Computed values

According to r²SCAN, Mg2CdO2(SO4) in P-1 has a ΔEf of -2.1 eV/atom.